With r2SCAN+rVV10, we obtain for PbSb2Te4 (R-3m, no. 166) a mass density of 6.87 g/cm³, a formation energy ΔE_cp relative to the most competing phases of 7 meV atom⁻¹ and an atomisation energy per atom of 2.90 eV atom⁻¹.
With r2SCAN+rVV10, we obtain for Pb5I2F8 (R3m, no. 160) a mass density of 8.03 g/cm³, a formation energy ΔE_cp relative to the most competing phases of 48 meV atom⁻¹ and an atomisation energy per atom of 3.89 eV atom⁻¹.
With r2SCAN+D4, we obtain for S4N2F4 (C2/m, no. 12) a mass density of 1.93 g/cm³.
Calculations on Y2CaTe4 (R-3m, no. 166) with GGA-PBE yield a mass density of 4.84 g/cm³, a formation energy ΔE_cp relative to the most competing phases of 46 meV atom⁻¹ and an atomisation energy per atom of 4.31 eV atom⁻¹.
With GGA-PBE, we obtain for Li13Si3 (C2/m, no. 12) a mass density of 1.19 g/cm³, a formation energy ΔE_cp relative to the most competing phases of 15 meV atom⁻¹, an atomisation energy per atom of 2.36 eV atom⁻¹ and an electronic DOS g(E_F) of 0.27 per eV per atom.
With r2SCAN meta-GGA, we obtain for CaK6Si8 (Pa-3, no. 205) a mass density of 1.55 g/cm³ and an atomisation energy per atom of 3.09 eV atom⁻¹.
Calculations on CsEuCl3 (Pm-3m) with GGA-PBE yield a mass density of 3.55 g/cm³, a formation energy ΔE_cp relative to the most competing phases of 10 meV atom⁻¹ and an atomisation energy per atom of 3.67 eV atom⁻¹.
With r2SCAN+rVV10, we obtain for CrRb2Br2Cl2 (Cmce, no. 64) a mass density of 3.59 g/cm³, a formation energy ΔE_cp relative to the most competing phases of -17 meV atom⁻¹ and an atomisation energy per atom of 3.38 eV atom⁻¹.
Calculations on MnTcCl6 (P312) with r2SCAN+U yield a mass density of 2.90 g/cm³ and a formation energy ΔE_cp relative to the most competing phases of -28 meV atom⁻¹.
Calculations on ReMn6Ir6 (I4mm) with r2SCAN meta-GGA yield a mass density of 15.39 g/cm³, a formation energy ΔE_cp relative to the most competing phases of 34 meV atom⁻¹, an atomisation energy per atom of 5.77 eV atom⁻¹ and an electronic DOS g(E_F) of 0.47 per eV per atom.
With r2SCAN+U, we obtain for Fe2Sr2O5 (Fdd2, no. 43) a mass density of 4.79 g/cm³.
With GGA-PBE, we obtain for La3Te4 (I-43d) a mass density of 6.77 g/cm³, a formation energy ΔE_cp relative to the most competing phases of 1 meV atom⁻¹, an atomisation energy per atom of 4.80 eV atom⁻¹ and an electronic DOS g(E_F) of 0.99 per eV per atom.
With r2SCAN+U+rVV10, we obtain for FeCuCl4 (P-42c, no. 112) a mass density of 3.08 g/cm³ and a formation energy ΔE_cp relative to the most competing phases of 71 meV atom⁻¹.
Calculations on NiKO2 (Pmmn, no. 59) with r2SCAN+rVV10 yield a mass density of 3.92 g/cm³ and an atomisation energy per atom of 4.12 eV atom⁻¹.
Calculations on orthorhombic HgO with r2SCAN+rVV10 yield a mass density of 11.23 g/cm³, a formation energy ΔE_cp relative to the most competing phases of -417 meV atom⁻¹ and an atomisation energy per atom of 2.24 eV atom⁻¹. In experiments on HgO (Pnma), the density is 11.1 g/cm³ (red, orthorhombic, 298 K) and the cohesive energy is 401.32 kJ/mol (298 K).
Calculations on CsSbF6 (R-3, no. 148) with GGA-PBE yield a mass density of 3.71 g/cm³ and an atomisation energy per atom of 3.86 eV atom⁻¹.